Computed values

We ran r2SCAN+rVV10 on tetraisopropoxohafnium adsorbed on wurtzite-type CoO(0001) surface with a bridging OH coverage of 5.7 nm⁻² (model of the native oxide of Co) (surface cell area 1.40 nm²) (remark: includes a rearrangement of the surface) and found that its nearest-neighbour distance from the molecule's Hf to surface O is 2.20 Å, its nearest-neighbour distance from the molecule's O to surface Co is 1.99 Å, its maximum fractional increase in the molecule's Hf-O bond length upon adsorption is 9 % and its net molecular charge in the adsorbed state (Bader partitioning) is -0.01 e.

We ran r2SCAN+rVV10 on (cyclopentadienyl)trimethoxohafnium adsorbed on Cu2O(100) model of the Cu native oxide, with 5.6 bridging OH sites per nm² (surface cell area 1.43 nm²) and found that its nearest-neighbour distance from the molecule's Hf to surface O is 2.27 Å, its nearest-neighbour distance from the molecule's O to surface H is 1.88 Å, its maximum fractional increase in the molecule's Hf-O bond length upon adsorption is 7 % and its net molecular charge in the adsorbed state (Bader partitioning) is -0.05 e.

We ran r2SCAN+rVV10 on (cyclopentadienyl)tris(dimethylamido)hafnium adsorbed on W(110), with half a layer of O in threefold hollows (2×1) (1.13 nm² cell) (remark: crowded by its periodic images) and found that its nearest-neighbour distance from the molecule's Hf to surface O is 2.24 Å, its nearest-neighbour distance from the molecule's N to surface W is 2.26 Å, its maximum fractional increase in the molecule's Hf-N bond length upon adsorption is 17 % and its net molecular charge in the adsorbed state (Bader partitioning) is 0.31 e.

We ran r2SCAN+rVV10 on HfCl4 adsorbed on a full inhibitor layer of bis(dimethylamino)dimethylsilane (bound by SiMe2(NMe2)2 + H* → SiC4H12N* + C2H7N; 1.8 per nm²), less one molecule per cell, on a-Al2O3 (7.2 OH/nm²) (surface cell area 1.11 nm²) (remark: one patch of a glass that a learned potential made; the slab has a lower form) and found that its nearest-neighbour distance from the molecule's Hf to surface O is 2.21 Å, its nearest-neighbour distance from the molecule's Cl to surface Al is 2.38 Å, its z-position of the precursor Hf relative to the top heavy atom of the undisturbed layer is -1.9 Å and its net molecular charge in the adsorbed state (Bader partitioning) is -0.19 e.

When HfI4 adsorbed on a-TiO2 (4.1 OH/nm²) (surface cell area 1.46 nm²) is calculated with r2SCAN+rVV10 (remark: one patch of a glass that a learned potential made), the nearest-neighbour distance from the molecule's Hf to surface O is 2.13 Å, the nearest-neighbour distance from the molecule's I to surface Ti is 2.94 Å, the maximum fractional increase in the molecule's Hf-I bond length upon adsorption is 15 % and the net molecular charge in the adsorbed state (Bader partitioning) is 0.08 e.